With PBEsol, we obtain for Ba4MgAgSn4 (Cm) an Ag–neighbour distance averaged over the 10 closest atoms of 3.373 Å and a Mg–neighbour distance averaged over the 10 closest atoms of 3.404 Å.

Calculations on Ti4AgAu5 (Cmmm) with r²SCAN (remark: doubtful: the cells may be in different spin or electronic states, so their differences needn't come from the stated change) yield an Ag–neighbour distance averaged over the 10 closest atoms of 2.862 Å.

With PBEsol, we obtain for Sn2AgBa2 (C2/m, No. 12) an Ag–neighbour distance averaged over the 10 closest atoms of 3.348 Å.